At the MACE-MPA-0 (machine-learned potential) level, neutral interstitial Sr (Sr_i) in Sr2Cs2AsSb [P4mm] (relative to the pure elements, supercell of 24 atoms) shows a defect formation energy of 1.43 eV. At the PET-OMat-S (machine-learned potential) level, a neutral Cd-on-Sn antisite in CdZn3Sn2O8 [R-3m] (28-atom cell, from the pure elements) shows a defect formation energy of 3.91 eV. According to PET-MAD-S 1.6 (machine-learned potential), a neutral Ga interstitial in La2PtZn3Ga4 [P-4m2] (30-atom cell, from the pure elements) has a defect formation energy of 1.44 eV. At the hybrid DFT (HSE06) level, the neutral H interstitial (H_i) in ruthenium tin sulfide Ru3Sn2S2 [R-3m] (relative to the pure elements, supercell of 28 atoms) (remark: doubtful: it includes the strain energy of another functional's geometry) shows a defect formation energy of -0.23 eV. At the PET-OMat-S (machine-learned potential) level, a neutral vacancy on the N sublattice (V_N) in AlTi3CN [P-3m1] (relative to the pure elements, supercell of 48 atoms) shows a defect formation energy of 3.58 eV. According to DFT (r2SCAN), a neutral Pt-on-Mg antisite defect (Pt_Mg) in MgWPt2 intermetallic [P4/mmm] (relative to the pure elements, supercell of 32 atoms) has a defect formation energy of 0.15 eV. According to DFT (PBEsol), a neutral Cu vacancy in SrMgCu2 [P63/mmc] (32-atom cell, from the pure elements) (remark: doubtful) has a defect formation energy of 0.41 eV. At the MACE-MPA-0 (machine-learned potential) level, a neutral vacancy on the O sublattice (V_O) (3-fold site) in cesium zirconium oxide Cs2ZrO3 [Cmcm] (relative to the pure elements, supercell of 36 atoms) shows a defect formation energy of 6.18 eV. According to HSE06+D3(BJ), a neutral S vacancy (site 2 of 2) in In7GaSe6S2 [P3m1] (48-atom cell, from the pure elements) (remark: doubtful: it includes the strain energy of another functional's geometry) has a defect formation energy of 3.14 eV. At the DFT (PBEsol) level, a neutral vacancy on the Cr sublattice (V_Cr) in Cr2Ti2CN3 [R-3m] (relative to the pure elements, supercell of 32 atoms) (remark: doubtful) shows a defect formation energy of 1.65 eV. At the r2SCAN-L level, a neutral vacancy on the Se sublattice (V_Se) (site 1 of 2) in Mo2S3Se [R3m] (relative to the pure elements, supercell of 36 atoms) (remark: doubtful: it includes the strain energy of another functional's geometry) shows a defect formation energy of 2.34 eV. At the hybrid DFT (HSE06) level, a neutral Te vacancy (next to 2 Ni) in NiSnTe4 [P2/m] (24-atom cell, from the pure elements) (remark: doubtful: it includes the strain energy of another functional's geometry) shows a defect formation energy of 0.29 eV.